At the r2SCAN+rVV10 level, Pr3Au3Bi4 (space group I-43d, No. 220) shows a rms displacement along one axis at 0 K (Pr) of 0.037 Å, a rms displacement along one axis at 0 K (Au) of 0.036 Å and a rms displacement along one axis at 0 K (Bi) of 0.033 Å.

At the DFT (r2SCAN) level, Li3FeN2 (space group Ibam, No. 72) shows a mean phonon frequency (Li) of 425 cm-1, a mean phonon frequency (Fe) of 265 cm-1 and a mean phonon frequency (N) of 460 cm-1.

According to DFT (r2SCAN), Zn2GeAs4 (space group Pnma, No. 62) (remark: without LO-TO splitting) has a highest zone-center phonon of 287 cm⁻¹.

According to DFT (r2SCAN), defect chalcopyrite ZnGa2Se4 (space group I-4) has a static dielectric constant of 9.8.

At the r2SCAN+SOC level, p-type carriers in ordered W0.25Mo0.75SeS (space group P3m1, No. 156) (remark: The undoped crystal's own electrons and holes change the coefficient by 10 μV/K or more up to 10¹⁸ per cm³ at 600 K and up to 10¹⁹ at 900 K, and the second set's often at heavier doping and lower temperature too. Those values hang on the gap, and on giving electrons and holes the same relaxation time. r2SCAN usually makes a gap too narrow. HSE06 gives these bands a gap of 0.90 eV) shows a Seebeck coefficient at 900 K (doping 1e+18 per cm³) of 17 μV/K, a Seebeck coefficient at 900 K (doping 1e+19 per cm³) of 364 μV/K, a Seebeck coefficient at 900 K (doping 1e+20 per cm³) of 269 μV/K and a Seebeck coefficient at 900 K (doping 1e+21 per cm³) of 122 μV/K.

At the r2SCAN+rVV10 level, Na3Mg2UTe6 (space group C2/m, No. 12) (temp. 300 K) shows a lattice thermal conductivity (a) of 1.2 W/(m K), a lattice thermal conductivity (b) of 1.1 W/(m K) and a lattice thermal conductivity (c) of 0.91 W/(m K).

At the DFT (r2SCAN) level, AgZnF6 (space group P-31c, No. 163) (remark: without LO-TO splitting) shows a highest zone-center phonon of 586 cm⁻¹.

At the DFT (r2SCAN) level, BaZn (space group Pm-3m, No. 221) shows a mean on site force constant (Ba) of 37 N/m and a mean on site force constant (Zn) of 22 N/m.

According to DFT (r2SCAN), HgBeS2 (space group Cm, No. 8) has a strongest Raman line of 63 cm-1, a strongest Raman line percent of area of 34, a strongest Raman line efficiency of 2600 ×10⁻⁹ per cm per sr, a total Raman efficiency of 7500 ×10⁻⁹ per cm per sr and a mean electronic permittivity of 6.72.

According to r2SCAN+rVV10 and r2SCAN, ZnIn2Te2Se2 (space group P1, No. 1) (remark: signs depend on the cell's orientation) has a piezoelectric stress coefficient (e21) of -0.01 C/m², a piezoelectric stress coefficient (e22) of 0.00 C/m², a piezoelectric stress coefficient (e23) of -0.01 C/m², a piezoelectric stress coefficient (e24) of 0.05 C/m², a piezoelectric stress coefficient (e25) of 0.15 C/m² and a piezoelectric stress coefficient (e26) of -0.02 C/m².

At the DFT (r2SCAN) level, CuGaTeS (space group Cc) shows a largest Pockels coefficient of 6.57 pm/V, a largest n3r of 195 pm/V and a largest n3r over the permittivity along the field of 16.0 pm/V.

According to DFT (r2SCAN), Zr6Ni16Ge7 (space group Fm-3m) has a highest phonon energy of 39 meV.

At the HSE06+SOC level, p-type carriers in orthorhombic LiInS2 shows a highest power factor over relaxation time (300 K) of 12 ×10¹⁰ W/(m K² s), a highest power factor over relaxation time (600 K) of 30 ×10¹⁰ W/(m K² s) and a highest power factor over relaxation time (900 K) of 42 ×10¹⁰ W/(m K² s).

According to DFT (r2SCAN), Rb2B12H12 (space group Fm-3, No. 202) has a rms displacement along one axis at 298 K (Rb) of 0.168 Å, a rms displacement along one axis at 298 K (B) of 0.149 Å and a rms displacement along one axis at 298 K (H) of 0.205 Å.

According to r2SCAN+SOC, TeSeO (space group P2_1/m, No. 11) has a undoped Seebeck coefficient (900 K) of -544 μV/K.

At the HSE06+SOC level, holes in monoclinic BaBiO3 (space group C2/m) shows a Seebeck coefficient at 300 K (doping 1e+18 per cm³) of 626 μV/K, a Seebeck coefficient at 300 K (doping 1e+19 per cm³) of 427 μV/K, a Seebeck coefficient at 300 K (doping 1e+20 per cm³) of 230 μV/K and a Seebeck coefficient at 300 K (doping 1e+21 per cm³) of 61 μV/K.

According to HSE06+SOC, p-type carriers in ordered Rb1.5Na0.5BeF4 (space group P-3m1, No. 164) (remark: The holes are so heavy that they may hop rather than move in bands, which the calculation assumes) has a highest power factor over relaxation time (300 K) of 7.3 ×10¹⁰ W/(m K² s), a highest power factor over relaxation time (600 K) of 7.0 ×10¹⁰ W/(m K² s) and a highest power factor over relaxation time (900 K) of 6.6 ×10¹⁰ W/(m K² s).

According to HSE06+SOC, electron carriers in Ba2SrCa3Te6 (space group C2/m, No. 12) has a Seebeck coefficient at 900 K (doping 1e+18 per cm³) of -623 μV/K, a Seebeck coefficient at 900 K (doping 1e+19 per cm³) of -425 μV/K, a Seebeck coefficient at 900 K (doping 1e+20 per cm³) of -232 μV/K and a Seebeck coefficient at 900 K (doping 1e+21 per cm³) of -76 μV/K.

According to HSE06+SOC, p-type carriers in Sr3In4Pb (space group Cmcm, No. 63) has a Seebeck coefficient at 300 K (doping 1e+18 per cm³) of 2 μV/K, a Seebeck coefficient at 300 K (doping 1e+19 per cm³) of 2 μV/K, a Seebeck coefficient at 300 K (doping 1e+20 per cm³) of 3 μV/K and a Seebeck coefficient at 300 K (doping 1e+21 per cm³) of 12 μV/K.

According to DFT (r2SCAN), K2Te2O5 (space group P2_1/c, No. 14) has an electronic permittivity of 3.37, an ionic permittivity of 9.68, a refractive index of 1.84, a birefringence of 0.158, a reflectance below the gap of 0.087 and an electronic polarisability of 17.1 Å³ per formula unit.

According to HSE06+SOC, electrons in Ba3P3N7 (space group P2/c) has a Seebeck coefficient at 300 K (doping 1e+18 per cm³) of -656 μV/K, a Seebeck coefficient at 300 K (doping 1e+19 per cm³) of -458 μV/K, a Seebeck coefficient at 300 K (doping 1e+20 per cm³) of -262 μV/K and a Seebeck coefficient at 300 K (doping 1e+21 per cm³) of -84 μV/K.

According to hybrid DFT (HSE06), Sn7GeO16 (space group Immm) has an electronic permittivity of 3.94, a refractive index of 1.98, a birefringence of 0.094, a reflectance below the gap of 0.109 and an electronic polarisability of 33.3 Å³ per formula unit.

At the DFT (r2SCAN) level, NaErSe2 (space group R-3m, No. 166) (temp. 300 K) shows a median free path (heat carriers) of 17 nm, a median speed (heat carriers) of 1.7 km/s and a median lifetime (heat carriers) of 11 ps.

At the r2SCAN and r2SCAN+rVV10 level, Ba2BiInSe5 (space group Cmc2_1, No. 36) shows a refractive indices for light polarised (along a) of 2.878, a refractive indices for light polarised (along b) of 2.621 and a refractive indices for light polarised (along c) of 2.624.

According to HSE06+SOC, p-type carriers in Ba2HfTe2S2 (space group I4/mmm, No. 139) has a highest power factor over relaxation time (300 K) of 3.9 ×10¹⁰ W/(m K² s), a highest power factor over relaxation time (600 K) of 12 ×10¹⁰ W/(m K² s) and a highest power factor over relaxation time (900 K) of 21 ×10¹⁰ W/(m K² s).

At the r2SCAN+rVV10 and r2SCAN level, 4H-CdBr2 shows an elastic constant (C11) of 52.6 GPa, an elastic constant (C12) of 20.6 GPa, an elastic constant (C13) of 10.4 GPa, an elastic constant (C33) of 23.9 GPa and an elastic constant (C44) of 6.2 GPa.

At the DFT (r2SCAN) level, K2U2O7 (space group P2_1/c, No. 14) (remark: without LO-TO splitting) shows a highest zone-center phonon of 776 cm⁻¹.

According to r2SCAN+SOC, electrons in NH4BePO4 (space group Pna21) has a Seebeck coefficient at 600 K (doping 1e+18 per cm³) of -504 μV/K, a Seebeck coefficient at 600 K (doping 1e+19 per cm³) of -308 μV/K and a Seebeck coefficient at 600 K (doping 1e+20 per cm³) of -131 μV/K.

According to HSE06+SOC, electron carriers in Cu2MgRh4S8 (space group R-3m, No. 166) has a highest power factor over relaxation time (300 K) of 9.3 ×10¹⁰ W/(m K² s), a highest power factor over relaxation time (600 K) of 24 ×10¹⁰ W/(m K² s) and a highest power factor over relaxation time (900 K) of 40 ×10¹⁰ W/(m K² s).

At the r2SCAN+U level, FeInCrF6 (space group C2, No. 5) (remark: has imaginary modes; without LO-TO splitting) shows a highest zone-center phonon of 512 cm⁻¹.

At the r2SCAN+rVV10 level, BaAs (space group P-62m, No. 189) shows a mean phonon frequency (Ba) of 87 cm-1 and a mean phonon frequency (As) of 124 cm-1.

At the HSE06+SOC level, electron carriers in orthorhombic SrSnO3 (space group Pnma, No. 62) shows a Seebeck coefficient at 900 K (doping 1e+18 per cm³) of -497 μV/K, a Seebeck coefficient at 900 K (doping 1e+19 per cm³) of -301 μV/K and a Seebeck coefficient at 900 K (doping 1e+20 per cm³) of -126 μV/K.